Calculated properties

According to r2SCAN, orthorhombic HfZr₅GaBi₂ (No. 38) has a Zr–neighbour distance averaged over the 11 closest atoms of 3.193 Å.